First-principles data

formula	space group	method	result	observed
beta-dipotassium chromate	-	r2SCAN meta-GGA	ΔE$_f$ -2.1 eV atom⁻¹	formation enthalpy = -331.2 kcal/mol (298 K)
Fe$_3$Al$_2$Si$_3$O$_{12}$	Ia$\bar{3}$d	optB88-vdW	calculated E$_{gap}$ 0.1 eV	-